First-principles data

Q: What does GGA-PBE give for CaHgZn2S4 [P3m1, trigonal] (remark: without LO-TO splitting)?
A: The highest optical phonon frequency at Γ is 345 1/cm.